First-principles data

formula; system; functional; remark; result
m-hafnium oxide; complex of Hf-site Sn and an O vacancy defect (Sn_Hf–Vac_O), charge -2, on the O site with 3 Hf at 2.04 to 2.14 Å, atom: O with 2 Hf at 1.98 to 2.08 Å and 1 Sn at 2.16 Å, 2.2 Å from the defect; HSE06 ΔSCF on r2SCAN geometries; such values missed their lab check; "core-level O 1s binding-energy shift (relative to the same site in the perfect crystal) -0.97 eV; core-level O 1s binding-energy shift (relative to the mean over O's sites in the perfect crystal) -1.23 eV"
amorphous InZnO_x (In/Zn = 1/2); "O atom (neighbours Zn at 1.94 Å (which has 4 O), Zn at 2.03 Å (3 O), In at 2.11 Å (5 O), Zn at 2.22 Å (5 O); 3.25 Å from the defect) at an O vacancy (charge 0; the missing O was bonded to 3 In and 2 Zn; nearest metals Zn at 1.6 Å, In at 1.9 Å, In at 2.4 Å, Zn at 2.4 Å and In at 2.7 Å)"; LAK ΔSCF on r2SCAN geometries; "not checked against measurements; a learned potential made the glass; includes a lasting rearrangement of the glass"; core-level O 1s binding-energy shift (relative to its element's mean in the defect-free film) -0.42 eV
interface model of orthorhombic Hf0.5Zr0.5O2(100) on a-SiO2; "O atom (bonded to 2 Hf at 2.07 to 2.32 Å and 2 Zr at 2.10 to 2.28 Å; 2.5 Å from the defect's centre; 5.4 Å into the orthorhombic Hf0.5Zr0.5O2 from the interface) at an O vacancy (charge 0; 4.5 Å into the orthorhombic Hf0.5Zr0.5O2 from the interface) in a stack"; r2SCAN ΔSCF on HSE06 geometries; "atoms' shifts narrowly missed their lab check; one small model of the interface; the alloy is an ordered stand-in"; core-level O 1s binding-energy shift (relative to the mean line inside the orthorhombic Hf0.5Zr0.5O2 without the defect) 0.18 eV
Al2O3 on In0.5Ga0.5As(001) with As termination; "O atom (bonded to 2 Al at 1.69 to 1.70 Å with an angle of 137°; 3.1 Å from the defect's centre; 1.4 Å into the amorphous Al2O3 from the interface) at an O vacancy (charge 0; 1.0 Å into the amorphous Al2O3 from the interface) in a stack"; PBEsol ΔSCF on HSE06 geometries; "atoms' shifts narrowly missed their lab check; one small model of the interface; the alloy is an ordered stand-in; includes a wider rearrangement of the stack"; "core-level O 1s binding-energy shift (relative to the same atom without the defect) -1.76 eV; initial-state part of the O 1s shift (relative to the same atom without the defect) -1.82 eV; final-state (screening) part of the O 1s shift (relative to the same atom without the defect) 0.06 eV"
amorphous Ga-Zn oxide (Ga:Zn = 1:1); "O atom (neighbours Ga at 1.80 Å (which has 4 O), Zn at 1.93 Å (4 O), Zn at 1.93 Å (4 O); 3.3 Å from the defect) at an O vacancy holding one H (charge -1; as H on metal; the missing O was bonded to 2 Ga and 1 Zn; nearest metals Ga at 1.9 Å, Zn at 2.1 Å, Ga at 2.6 Å, Zn at 3.0 Å and Zn at 3.1 Å)"; r2SCAN ΔSCF; "not checked against measurements; a learned potential made the glass; metals trap two of the electrons; without the cell's charged background, about 0.2 eV higher per unit of positive charge"; core-level O 1s binding-energy shift (relative to its element's mean in the defect-free film) -0.30 eV
rhombohedral perovskite lanthanum aluminate; complex of O-site N and an O vacancy defect (N_O–Vac_O), charge +3, atom: O with 1 N at 1.64 Å, 1 Al at 1.84 Å and 3 La at 2.43 to 3.23 Å, 1.6 Å from the defect; r2SCAN ΔSCF; such values missed their lab check; "core-level O 1s binding-energy shift (relative to the perfect crystal) 2.25 eV; initial-state part of the O 1s shift (relative to the perfect crystal) 2.70 eV; final-state (screening) part of the O 1s shift (relative to the perfect crystal) -0.45 eV"
a-InGaZnO4 (cooling rate 3 K/ps); "O atom (neighbours Ga at 1.84 Å (which has 4 O), Ga at 1.85 Å (4 O), Zn at 2.06 Å (5 O); H at 2.27 Å; 2.27 Å from the defect) at an O vacancy with one H 2.9 Å away (charge -1; as H on metal; the missing O was bonded to 3 In; the metals nearest to the vacant site are In at 1.9 Å, In at 1.9 Å, In at 2.0 Å, Zn at 2.9 Å and Ga at 3.5 Å)"; LAK ΔSCF on r2SCAN geometries; "not checked against measurements; a learned potential made the glass; metals trap two of the electrons, and in HSE06 such forms are almost never as stable as charge +1; includes a lasting rearrangement of the glass; without the cell's charged background, about 0.2 eV higher per unit of positive charge"; core-level O 1s binding-energy shift (relative to its element's mean in the defect-free film) -0.10 eV
bilayer of a-ZrO2 on top of a-SiO2; "O atom (bonded to 1 Si at 1.64 Å and 2 Zr at 2.13 to 2.23 Å; 4.9 Å from the defect's centre; 0.1 Å into the amorphous ZrO2 from the interface) at an O vacancy (charge +1; spin moment 1 μB; 2.8 Å into the amorphous ZrO2 from the interface) in a stack"; r2SCAN ΔSCF on HSE06 geometries; "atoms' shifts narrowly missed their lab check; one small model of the interface; the mean of any spin-split line; includes a wider rearrangement of the stack; atoms move off their sites"; core-level O 1s binding-energy shift (relative to the mean line inside the amorphous ZrO2 without the defect) 1.01 eV